DFT results

Within r2SCAN+rVV10, Ge2IBr3 (C2/m) is found to have an E_hull of 17 meV per atom, a cohesion energy of 2.82 eV per atom, a density of 4.50 g/cc and a formation energy with SOC of -0.476 eV per atom.
Within r²SCAN, Mg2Ag7 (Cmcm) is found to have an imaginary dielectric function ε2 (interband only) at 3 eV of 2.0 and an imaginary dielectric function ε2 (interband only) at 5 eV of 3.2.
CsSbCl4 (C2/m) was studied in r2SCAN+rVV10, where its average volume per atom equals 30.3 Å³/atom.
the Ru-Ga compound Ru2Ga (I4/mmm) was studied in r²SCAN, where its shortest Ru–Ru distance equals 2.58 Å and its Ru–Ga nearest-neighbor distance equals 2.71 Å.